First-principles data

Q: What does r²SCAN+rVV10//rev-vdW-DF2 give for the reaction Ir(cyclo[CH2CHCHCHCHCH])(MeCp)* → Ir(MeCp)* + cyclo[CH2CHCHCHCHCH]* on Ir(111) (remark: the same calculation in rev-vdW-DF2 missed its lab check; the barrier may be far too high, as the path may not begin at the reactant's lowest pose)?
A: The energy barrier for the surface reaction from the adsorbed initial state is 0.73 eV.

Task: estimate the HSE06+rVV10 on r²SCAN+rVV10 geometries result for one titanium atom on an unsupported 1H-MoS2 monolayer with two neighbouring sulfur vacancies on the upper side (remark: the same calculation in r2SCAN+rVV10 missed its lab check).
Answer: Eb at the lowest-energy site, relative to the free atom (positive = bound) 5.35 eV, ETS − E_free atom for penetration through the sheet -2.10 eV, energy of the most strongly bound site measured from the adatom state on the pristine sheet -3.13 eV and energy at the top of the pass-through path measured from the adatom state on the pristine monolayer 0.12 eV

Task: estimate the HSE06-D3(BJ)//r²SCAN+rVV10 with a CCSD(T) cluster correction result for the etch step (*O)2SiF2 + SF4(g) → (*O)SiF3 + *OSF3 (SF4 breaking the Si-O back bond) on (0001)-oriented α-quartz (SiO2) with 9.7 × 10¹⁴ geminal surface hydroxyls per cm² (1.44 nm² cell) (remark: not checked against measurements).
Answer: adsorption energy E_ads before reaction (negative = exothermic) -0.48 eV and reaction energy from separated reactants to product 1.58 eV

Task: estimate the hybrid DFT (HSE06) result for interstitial H near the interface of orthorhombic Hf0.5Zr0.5O2(100) on amorphous SiO2 (1.4 Å into the amorphous SiO2 from interface 2, bonded to 1 O at charge +1, bonded to 1 Hf + 1 Zr at charge -1, Fermi level at the VBM of orthorhombic Hf0.5Zr0.5O2, against H2 molecules) (remark: one site in one model; not checked against measurements).
Answer: E_form(q = +1) -3.98 eV

Task: estimate the PBEsol on rescaled r²SCAN geometries result for cleavage through a sheet of As on N sites in the (10-10) plane of AlN (space group P63mc) (wurtzite structure, 1.62 As per nm² or 1 per 4 primitive cells of the plane, neutral cell, cut between atomic planes 1.79 Å apart, with Al and N outermost on both sides) (remark: not checked against measurements).
Answer: rigid ΔW_sep per As atom (doped minus pure crystal) -2.10 eV, maximum traction under rigid separation (estimated at the r2SCAN peak-traction opening) 39.2 GPa and relative change in peak traction compared with the pure crystal, estimated at the r2SCAN peak opening -7.0 %

Q: What does PBE0-D3(BJ)//ωB97X-D3(BJ) give for the gas-phase ion-pair formation e⁻ + Mo(NtBu)Br → MoBr⁻ + NtBu⁺ (rearranged) + e⁻ (remark: not checked against measurements)?
A: The 0 K thermochemical threshold energy is 9.10 eV.

Task: estimate the r²SCAN+rVV10//rev-vdW-DF2 result for the surface reaction SiF4_ads → SiF3_ads + F_ads on Mo(321) with 16.2 × 10¹⁴ cm⁻² of preadsorbed Si (1.11 nm² cell) (remark: the same calculation in rev-vdW-DF2 missed its lab check on clean surfaces' barriers; the surface itself rearranges).
Answer: reverse barrier height, Eb,rev, from products at infinite separation on the surface 1.31 eV

Task: estimate the one-shot HSE06 on r²SCAN+rVV10 orbitals and geometries result for a free-standing (001) film of 6 cation layers cut from polar orthorhombic (Pca21) HfO2 (polar axis c, with 2 H2O taken up on each face per 26 Å² cell, faces named by its polarization as cut) (remark: not checked against measurements; the film left that phase as it relaxed, and what it became depends on the search).
Answer: slab energy in excess of the bulk crystal and free H2O at 0 K, divided by the total area of both surfaces -0.091 J/m2 and ΔE vs. bulk m-phase (P21/c) and free H2O at 0 K 47.0 meV per cation

Task: estimate the B2GP-PLYP-D3(BJ)//ωB97X-D3(BJ) result for gaseous ReO2H (name: hydridodioxorhenium) (remark: the singlet is spin-contaminated, so the true gap may differ much; a ground state's spin is unsure).
Answer: electronic energy of the singlet state with respect to the triplet state 0.11 eV

Task: estimate the DFT (r2SCAN) result for an N interstitial at the Σ5 (310)/[001] symmetric tilt GB in Cu3Au-type Al3Sc (most stable site, one solute atom per 1.06 nm²).
Answer: nearest Al neighbour distance from the N solute 1.92 Å, nearest Sc neighbour distance from the N solute 2.27 Å and site volume of the N solute from Voronoi tessellation 10.3 Å³

Task: estimate the DFT (r2SCAN) result for complex of one oxygen vacancy and 2 hydrogen atoms near the a-Al2O3/a-SiO2 interface (1.2 Å into the amorphous Al2O3 from interface 1) (remark: one site in one model; a metastable level in HSE06; the passivant doesn't stay bonded at the defect; includes a wider rearrangement of the stack; an unsure charge correction; the same calculation in HSE06 missed its lab check).
Answer: E(+4/+3) − EV, with EV of amorphous Al2O3 2.42 eV and E(+3/+2) − EV, with EV of amorphous Al2O3 0.78 eV

Q: What does DFT (r2SCAN) give for the 96 O atoms in a-InGaZnO4 model prepared by cooling at 3 K/ps (defect-free, quenched sample 3) (remark: not checked against measurements; a learned potential made the glass)?
A: The initial-state O 1s core-electron binding energy (CEBE) relative to the mean of all O atoms, averaged across the 6 with bonds to 2 Ga and 1 Zn is 0.04 eV, the initial-state O 1s core-electron binding energy (CEBE) relative to the mean of all O atoms, averaged across the 3 with bonds to 2 Ga and 2 Zn is 0.02 eV, the initial-state O 1s core-electron binding energy (CEBE) relative to the mean of all O atoms, averaged across the 5 with bonds to 2 In and 1 Ga is -0.18 eV, the initial-state O 1s core-electron binding energy (CEBE) relative to the mean of all O atoms, averaged across the 3 with bonds to 2 In and 2 Ga is 0.16 eV, the avg. O 1s ΔBE vs. overall mean (initial state, 9 sites bonded to 2 In + 1 Ga + 1 Zn) is 0.16 eV and the initial-state O 1s core-electron binding energy (CEBE) relative to the mean of all O atoms, averaged across the 5 with bonds to 2 In and 1 Zn is -0.30 eV.

Q: What does RPBE//rev-vdW-DF2 give for the dissociation of adsorbed RuCl into adsorbed Ru and Cl on Ru(0001)?
A: The energy barrier for the surface reaction from the adsorbed initial state is 0.77 eV.

Task: estimate the HSE06 + Boltzmann transport with a constant mean free path result for filled skutterudite LaRu4Sb12 (r2SCAN structure) (remark: the same calculation in r2SCAN missed its lab check).
Answer: weak-field ordinary Hall coefficient at 295 K 12.2 ×10⁻¹⁰ m³/C

Task: estimate the r²SCAN+rVV10//rev-vdW-DF2 result for CH3CCHCH_ad → CH2CCHCH_ad + H_ad on PtSi (011) (Si-terminated, axes b < a < c) (remark: not checked against measurements).
Answer: reaction energy with each species adsorbed separately -0.25 eV

Task: estimate the scalar-relativistic Hartree-Fock result for a two-atom system of uncharged Ti and Br in free space (lowest electronic state found, head-on collision, by centre-of-mass energy) (remark: not checked against measurements).
Answer: r_min at 1000 eV 0.547 Å and r_min at 3000 eV 0.3811 Å

Q: What does RPBE//rev-vdW-DF2 give for SiCl adsorbed on the Cu(111) surface (remark: the same calculation in rev-vdW-DF2 missed its lab check)?
A: The energy of formation from SiH4(g), HCl(g) and H2(g) is -0.54 eV.

Q: What does PBE0-D3(BJ)//ωB97X-D3(BJ) give for the electron-induced heterolytic cleavage CHF2Br → CHFBr⁺ + F⁻ in the gas phase (remark: not checked against measurements)?
A: The 0 K thermochemical threshold energy is 10.06 eV.

Q: What does DFT (r2SCAN) give for ordinary oxygen site in the vicinity of the interface of amorphous HfO2 on amorphous In2O3 (5.5 Å into the amorphous HfO2 from interface 2, total charge +1, reaction: O-H → H on another O, sought towards the channel's middle) (remark: one path at one site in one model; the reactants have a lower arrangement; only H's modes are counted; not checked against measurements)?
A: The ZPE correction to the forward barrier (H) is -0.135 eV, the zero-point energy correction to the forward activation energy, with deuterium is -0.096 eV, the ZPE correction to the reverse activation energy (H) is -0.134 eV, the ZPE(transition state) − ZPE(final state) for deuterium is -0.095 eV, the ΔZPE of reaction for H is -0.001 eV and the ZPE(final state) − ZPE(initial state), D isotope is -0.001 eV.

Q: What does DFT (r2SCAN) give for a Zn atom (bonded to 4 O; 3.88 Å from the defect) at interstitial H (charge -1; as H on metal; nearest metals Zn at 1.6 Å, Zn at 1.6 Å, In at 2.7 Å, Zn at 3.1 Å and Zn at 3.2 Å) in amorphous In-Ga-Zn-O (In:Ga:Zn = 1:3:6) (remark: such values missed their lab check; a learned potential made the glass; usually not the lowest form at this charge; includes a lasting rearrangement of the glass)?
A: The ⁶⁷Zn NQCC (C_Q) is -22.6 MHz and the electric field gradient asymmetry parameter is 0.88.

Task: estimate the rev-vdW-DF2//r²SCAN+rVV10 result for the reaction H(g) + NH2* → NH* + H2(g) (abstraction by a radical) at a surface Si atom on otherwise H-passivated 4H-SiC(0001) (a neighbouring Si bears H, 0.98 nm² cell) (remark: not checked against measurements).
Answer: energy of reaction between isolated reactants and isolated products 0.25 eV

Task: estimate the rev-vdW-DF2 result for SiI3CH2CHCH2 adsorbate on CoSi2(111), Si-terminated.
Answer: ΔZPE of adsorption 0.01 eV, net adsorbate charge (Bader partitioning of the electron density) -0.64 e, ΔΦ_ads at an area of 1.12 nm² per adsorbate -0.38 eV and highest harmonic wavenumber of the adsorbate 3010 cm⁻¹

Q: What does ωB97M-V//ωB97X-D3(BJ) give for TaCl(OH)⁺ → Ta(OH)⁺ + Cl (gas phase) (remark: not checked against measurements; a ground state's spin is unsure)?
A: The D(0 K) is 4.77 eV.

Task: estimate the r²SCAN+rVV10 result for the reaction O-H* + Ti(OiPr)4 → O-Ti(OiPr)3* + iPrOH (first ligand exchange) on monoclinic ZrO2(001) with a bridging hydroxyl coverage of 7.5 OH/nm² (1.07 nm² cell) (remark: crowded by its periodic images).
Answer: Bader charge of reacting H (TS) 0.63 e and Bader charge of reacting Ti (TS) 2.33 e